| crystal | symmetry | theory | remark | result |
|---|---|---|---|---|
| CuSnBi | P63mc | r²SCAN-L | - | volume per atom 25 Å3/atom |
| PtTeS | P3m1 | HSE06+D3(BJ) | - | average DOS within approximately ±0.4 eV of the Fermi level 0.198 states/eV per atom |
| LaAgCuZn3 | P-6m2, hexagonal | DFT-LDA | doubtful: it includes the strain energy of another functional's geometry | formation enthalpy -0.3 eV per atom |
| Sr4Te3 | R-3m, rhombohedral | r²SCAN+rVV10 | - | formation enthalpy -1.7 eV per atom |